Calculated properties

monoclinic LuInNb$_2$O$_8$ [#8]
functional: r²SCAN
static dielectric constant: 24.8

monoclinic Cs$_5$HBr$_4$ [#12]
functional: r²SCAN
static dielectric constant: 6.2

MgGa2SiP4 [I-42m]
functional: r²SCAN
static dielectric constant: 11.0

tetragonal CuAlBr$_4$ [#82]
functional: r²SCAN
static dielectric constant: 4.7

hexagonal MgCdZnS$_3$ [#186]
functional: GGA-PBEsol
static dielectric constant: 8.5

K2ZnGeCl6 [R3]
functional: r²SCAN
static dielectric constant: 6.2

tetragonal MgZnSSe [#115], +3% isotropic strain within the (001) plane
functional: r²SCAN
static dielectric constant: 8.1

tetragonal NaCd$_2$AlS$_4$ [#121], using the NaMg$_2$AlS$_4$ cell parameters
functional: r²SCAN
static dielectric constant: 7.4

CdZn2Se3 [Imm2]
functional: GGA-PBEsol
remark: doubtful
static dielectric constant: 10.8

rhombohedral Na$_2$PbSnCl$_6$ [#146], uniaxial strain ∥ [0001]: -2%
functional: GGA-PBEsol
static dielectric constant: 18.6

orthorhombic TiSi$_2$C$_3$ [#25]
functional: GGA-PBEsol
remark: doubtful
static dielectric constant: 16.4

monoclinic Ca$_5$B$_3$O$_9$F [#8], uniaxial strain ∥ [010]: -0.75%
functional: r²SCAN
static dielectric constant: 10.4

Ac3LuO6 [Cm]
functional: r²SCAN
static dielectric constant: 22.1

LuScIn2N4 [R-3m]
functional: GGA-PBEsol
static dielectric constant: 41.9

Ruddlesden-Popper Ba2ZrO4 [I4/mmm], at 3 GPa
functional: SOGGA
static dielectric constant: 39.5

K2InScS4 [P-3m1]
functional: r²SCAN
static dielectric constant: 12.5